DFT results

We ran r2SCAN+rVV10 on Cd32AsTe31 (space group P-43m) (no spin) and found that its ΔE_f is -0.49 eV atom⁻¹.

We ran r²SCAN on ZrRuTe (space group F-43m) and found that its elastic shear modulus is 67 GPa and its modulus of elasticity in tension is 174 GPa.